Within PBEsol+DMFT, the point defect Zn_{Fe} in rhombohedral Mg2Fe3P [R-3m, No. 166] (1/12 substitution) (remark: not the ground state) is found to have a largest long-lived d-shell local moment in the paramagnetic state of 1.523 μ_B and a largest equal-time local magnetic moment of any d shell of 2.161 μ_B.

Within HSE06, the point defect O_{N} in hexagonal Sc3SnN2 [P63/mmc, No. 194] (1/12 substitution) is found to have a substitution energy of -1.81 eV.

The (311) surface of L12 MnPt3 [Pm-3m] (4.7 Å film) was studied in HSE06, where its net spin moment equals 1.30 μB per atom.

Within HSE06, trigonal SrSnP2O8 [P-3, No. 147] is found to have a calculated widest DOS gap near the Fermi level E_F of 5.865 eV and a calculated energy gap between occupied and unoccupied states of 5.865 eV. Experimentally, SrSnP2O8 (phase not stated) has an optical gap of 3.76 eV (UV absorption edge, UV-Vis absorption).

The neutral point defect Mn_{V} in tetragonal TaVMn2Ir2Al2 [P-4m2, No. 115] (supercell of 32 atoms) was studied in r²SCAN (remark: doubtful), where its average outward displacement of the defect's nearest neighbors equals 0.008 Å and its maximum host-atom displacement equals 0.027 Å.

trigonal CoAu3Al6 [P3m1, No. 156] was studied in r²SCAN, where its lattice constant a equals 4.238 Å and its unit-cell edge length c equals 10.46 Å.

Within r²SCAN, In substituting for Ge (site 1 of 6) in Ge3Si [R3m] (1 in 24) is found to have a substitution energy of 0.81 eV.

Within LDA, a two-dimensional (2D) nanosheet of rhombohedral GeTiTe3 [R-3, No. 148] (1 monolayer) is found to have an electronic DOS in a window of about ±0.2 eV centered on the Fermi energy of 0.638 states/eV per atom and a maximum local spin moment of 0.000 μ_B.